Simulation summary

Calculations on HCl(ads) → Cl(ads) + H(ads) on Mo(110) at 10.7 nm⁻² O precoverage (slab cell with a surface area of 1.12 nm²) with RPBE//rev-vdW-DF2 (remark: the layer rearranges into a lower form than its reference; the layer has a lower arrangement that the search missed; the saddle is mainly another motion than the bond's breaking) yield a reverse activation barrier from the separately adsorbed products of 1.82 eV.